DFT results

Formula, Theory, a-axis CTE at 300 K [×10⁻⁶ K⁻¹], Axial thermal expansivity (1/b)(db/dT) at 300 K [×10⁻⁶ K⁻¹], Coefficient of thermal expansion (CTE) in the c direction at 300 K [×10⁻⁶ K⁻¹]
wolframite-type GaTaO4, r2SCAN, 5.8, 5.7, 3.6